Computed values

[LDA] ordered Hf₀.₅Ti₀.₅ZrNiSi₃ (Cm, #8): density of states within about 0.4 eV of the Fermi level = 0.618 states/eV per atom